r²SCAN predicts that Ca4CdSi7 in #187 has a bulk modulus of 61 GPa.
r2SCAN+U predicts that Fe3RuO6 in #146 has a bulk modulus of 220 GPa.
r²SCAN predicts that TiV2N3 in #166 has a bulk modulus of 323 GPa.
r²SCAN predicts that LuHfN2 in R-3m has a bulk modulus of 236 GPa.
r²SCAN gives SrMg2F6 in #62 a bulk modulus of 85 GPa.
r²SCAN gives K13Sr6O6 in P4/mmm a bulk modulus of 8 GPa.
r2SCAN+rVV10 gives LaAcO2Te in #156 a bulk modulus of 85 GPa.
r2SCAN+rVV10 gives Mo3Sb5Te2 in #139 a bulk modulus of 121 GPa.
r2SCAN+rVV10 gives Ag2ZnGeTe4 in #121 a bulk modulus of 48 GPa.
r2SCAN+U gives PbFe2O4 in Pnma a bulk modulus of 169 GPa.
r2SCAN+rVV10 predicts that ordered In0.25Ga0.75S in #194 has a bulk modulus of 34 GPa.
r²SCAN predicts that BeTi2O5 in #63 has a bulk modulus of 144 GPa.